Computed values

formula	case	method	remark	shortest edge of the pseudocubic cell [Å]	middle edge of the pseudocubic cell [Å]	longest edge of the pseudocubic cell [Å]
Al,Sc-codoped m-ZrO₂ (P21/c), 3.12% Al and 3.12% Sc per cation site, compensating V_O on 1.56% of O sites	zero external stress, random alloy modelled by one Zr₃₀AlScO₆₃ SQS	hybrid DFT (HSE06)	not checked against measurements	5.149	5.185	5.300
ZrO₂:Ce (6.25 cat%) in the monoclinic P21/c phase	coherent with the (111) plane of the polar phase at +3% biaxial strain, in its own most stable orientation, one SQS supercell (Zr₃₀Ce₂O₆₄)	DFT (LDA)	not checked against measurements	4.975	5.119	5.343
P21/c-phase ZrO₂ with an uncompensated oxygen-vacancy concentration of 4.69% of oxygen sites	fully relaxed Zr₃₂O₆₁ supercell	DFT (LDA)	not checked against measurements	5.073	5.188	5.208
monoclinic P21/c HfO₂ with 3.12% cation-site Sr doping and 1.56% of O sites vacant for charge compensation	zero external stress, random alloy modelled by one Hf₃₁SrO₆₃ SQS	hybrid DFT (HSE06)	not checked against measurements	5.139	5.190	5.314
antipolar orthorhombic (Pbca) Hf₀.₅Zr₀.₅O₂ co-doped with 12.5 cat.% Ga and 12.5 cat.% Ta	zero external stress, random alloy modelled by one Hf₁₂Zr₁₂Ga₄Ta₄O₆₄ SQS	r2SCAN+rVV10	not checked against measurements	4.960	5.027	5.185
ZrO₂ with the monoclinic P21/c structure and dual cation substitution by Sc (3.12%) and Nb (3.12%)	zero external stress, random alloy modelled by one Zr₃₀ScNbO₆₄ SQS	DFT-PBEsol	not checked against measurements	5.120	5.203	5.289
monoclinic (P21/c) ZrO2 with Y on 12.5% of the cation sites and F on 6.25% of the anion sites	stress-free, one quasi-random Zr28Y4O60F4 cell	DFT (LDA)	not checked against measurements	5.146	5.194	5.288
HfO₂, tetragonal, S.G. P42/nmc, cation sites 12.5% Sc and 12.5% Nb	zero external stress, random alloy modelled by one Hf₂₄Sc₄Nb₄O₆₄ SQS	DFT-PBEsol	not checked against measurements	5.039	5.043	5.175